DFT results

[transition-state theory on RPBE//r²SCAN+rVV10] otherwise clean Si(001) 2×1 surface with one Ge atom in the nearest equivalent outermost-layer site not bonded to the site, reaction SiH2Cl* → SiH2* + Cl* (decomposition of an adsorbed fragment; the group's Cl moves to a surface Si atom that is three or more bonds from its site, and its Si atom bonds to a surface Si atom that is two bonds from its site) at the two atoms of one dimer (Si-SiH2Cl and Si-Cl), 2.36 nm² simulation cell (remark: r2SCAN+rVV10 missed its lab check on barriers; a state with two lone dangling bonds may have a lower, spin-polarized form; the reference surface relaxed to a lower form): log10 of the rate constant of crossing the barrier in s⁻¹ (400 °C) = 6.9, log10 of the rate constant of crossing the barrier in s⁻¹ (600 °C) = 8.0, log10 of the rate constant of crossing the barrier in s⁻¹ (800 °C) = 8.8, log10 of the rate constant of crossing the barrier in s⁻¹ (1000 °C) = 9.3